Simulation summary

## HfTaNbC3 (hafnium tantalum niobium carbide) [I4mm, #107], Nb-site Ti (Ti_Nb), 1 out of 5
RPBE results
remark: doubtful: it includes the strain energy of another functional's geometry
substitution energy: -0.59 eV

## Ba2LaNbO6 (barium lanthanum niobium oxide) [C2/m, #12], La-site Sc (Sc_La), 1 out of 4
r2SCAN results
remark: doubtful: it includes the strain energy of another functional's geometry
substitution energy: -0.69 eV

## intermetallic SrAl3Ga [I-4m2, #119]
PBE results
mass density: 3.521 g/cm^3
nearest-neighbor distance averaged over all atoms: 2.808 angstrom
a: 4.496 angstrom
cell parameter along the c axis: 11.12 angstrom
average distance between Al and its 4 nearest neighbours: 2.675 angstrom
average distance between Ga and its 4 nearest neighbours: 2.688 angstrom

## Hf3Si3N8 [R3, #146]
PBEsol results
atomic volume: 11.5 Å³ per atom

## ordered Mg0.75Zn0.25O(11-20) [P3m1, #156], 8.2 Å thick layer
MACE-MPA-0 (machine-learned potential) results
E_surf: 1.25 J m-2

## intermetallic AlAg [P4/mmm, #123], neutral Al vacancy defect (Vac_Al) (next to 4 Ag and 8 Al), periodic cell with 24 atoms
r2SCAN results
remark: doubtful
D(E) averaged from about 0.4 eV below to about 0.4 eV above E_F: 0.266 states/eV per atom

## ScCu2InO4 (scandium copper indium oxide) [P-3m1, #164], In-site Sn (Sn_In), -1% (0001) epitaxial strain, dopant fraction 1/4
PBEsol results
substitution energy: 0.69 eV

## YSi2TaO8 [I-4m2], neutral Si vacancy (site 1 of 2), 36-atom cell
PBEsol results
average outward breathing displacement of the defect's nearest neighbours: -0.257 angstrom
max. displacement of host atoms: 0.522 angstrom

## Ba3ZrHf2O9 [P4/mmm], neutral Ba vacancy (site 1 of 2), 30-atom cell, from the pure elements
MACE-MPA-0 (machine-learned potential) results
E_form: 8.03 eV

## Ga2TeSe [P63mc], sheet, 1 layer
LDA results
remark: doubtful
ionization energy: 5.65 eV

## ZrSiO4(110) [F-43m, #216], 8.8 Å thick layer
HSE06@PBE results
ionization energy: 7.15 eV

## zinc-blende AlP
PBE+D3(BJ) results
calculated VBM–CBM gap: 1.62 eV
observed: band gap 2.45 eV (300 K, indirect)